Computed values

monoclinic Bi4GeSnTe8 (space group P2/m, monoclinic) was studied in HLE16, where its theoretical lowest direct bandgap equals 1.062 eV.